Computed values

Crystal	Space group	Case	Functional	Theoretical VBM–CBM gap [eV]
PbGe3	R3m, no. 160	constrained to the SnGe3 lattice	revPBE	0.00